First-principles data

SrMgAu (Pnma) by PBE → calculated energy gap 0.00 eV
TcOF2 (Cc) by HSE06 → calculated energy gap 2.32 eV